Simulation summary

compound & symmetry & method & average bond length from In to its 14 closest atoms [angstrom] & average bond length from Sn to its 14 closest atoms [angstrom] \\
\hline
SnInAu6Sc8 & No. 12 & r²SCAN & 3.136 & 3.233 \\